DFT results

With PBEsol+DMFT, we obtain for In$_{2}$Ni$_{3}$Te$_{2}$ (space group C2/m) (+0.5% isotropic strain within the (100) plane) a calculated band gap of 0.00 eV.

With revPBE0, we obtain for ordered MgS$_{0.125}$Se$_{0.875}$ (space group P3m1) (-4.5% isotropic strain within the (0001) plane) a calculated band gap of 4.40 eV.

With optPBE-vdW, we obtain for Mg2Ga2O2Se3 (space group P-3m1) (remark: doubtful: the gap is so narrow that the bands may be crossed or inverted) a calculated band gap of 0.07 eV.

Calculations on Sb$_{2}$TaTi$_{5}$ (space group P$\bar{4}$m2) with r²SCAN yield a calculated band gap of 0.00 eV.

With GGA-PBEsol, we obtain for CdPb$_{2}$S$_{5}$Sn$_{2}$ (space group R3m) (remark: doubtful: the gap is so narrow that the bands may be crossed or inverted) a calculated band gap of 0.09 eV.

With r2SCAN-L, we obtain for W6Si3C2N (space group P2) a calculated band gap of 0.00 eV.

Calculations on antifluorite Cl$_{6}$K$_{2}$Re (space group Fm$\bar{3}$m) (uniaxially strained by -1.5% along [001]) with GW (G₀W₀@r2SCAN) (remark: not the ground state) yield a calculated band gap of 3.74 eV.

With optB88-vdW, we obtain for Ni$_{2}$PtTi (space group P4/mmm) (+3% isotropic strain within the (001) plane) a calculated band gap of 0.00 eV.

Calculations on ordered CaSe$_{0.8}$Te$_{0.2}$ (space group I4/m) with GW (G₀W₀@r2SCAN) yield a calculated band gap of 3.76 eV.

With r²SCAN, we obtain for SSb$_{5}$Y$_{6}$ (space group C2/m) (at the lattice parameters of Y$_{6}$As$_{5}$S) a calculated band gap of 0.00 eV.

With HSE06+D3(BJ), we obtain for NbS$_{6}$Sn$_{2}$ (space group C2/m) (uniaxially strained by +1.5% along [001]) a calculated band gap of 0.00 eV.

With BLYP, we obtain for CdSnSTe (space group Cm) (at 1.5 GPa) a calculated band gap of 0.00 eV.

With LDA (VWN), we obtain for Ni$_{5}$PTl (space group P4/mmm) a calculated band gap of 0.00 eV.

Calculations on Sr2AlTaO6 (space group P4/mmm) (P4/mmm order with 67% unlike pairs) with HSE yield a calculated band gap of 4.25 eV.

Calculations on O$_{9}$Sr$_{3}$Ti$_{2}$Zr (space group P$\bar{3}$m1) (at the lattice parameters of Ba$_{3}$ZrTi$_{2}$O$_{9}$) with HSE yield a calculated band gap of 3.60 eV.

With GGA-PBEsol, we obtain for CN$_{4}$OZr$_{6}$ (space group C2) (ε$_{biax}$ = +3% in the (001) plane, all other strains zero) a calculated band gap of 0.00 eV.